Calculated properties

Calculations on Bi2CuNbO6 (P21/c) with r²SCAN yield an energy separation ΔE to the next valence band of 0.00 eV.
With r²SCAN, we obtain for Ba(SeH)F (Amm2) an energy separation ΔE to the next valence band of 0.37 eV.
Calculations on C16H16N2O3 (P-1, triclinic) with r2SCAN+rVV10 yield an energy separation ΔE to the next valence band of 0.04 eV.
Calculations on sodium lanthanum gallium sulfide (NaLaGa4S8) (Fddd, orthorhombic) with r²SCAN yield an energy separation ΔE to the next valence band of 0.00 eV.
Calculations on C18H12Dy2O14 (P-1, triclinic) with r2SCAN+rVV10 yield an energy separation ΔE to the next valence band of 0.28 eV.
Calculations on LiVO5Te (P2_12_12_1, orthorhombic) with r²SCAN yield an energy separation ΔE to the next valence band of 0.03 eV.
With r²SCAN, we obtain for Y2SiO4Se (Pbcm) an energy separation ΔE to the next valence band of 0.00 eV.
With r²SCAN, we obtain for magnesium beryllium sulfide (MgBeS2) (P-4m2, tetragonal) an energy separation ΔE to the next valence band of 0.00 eV.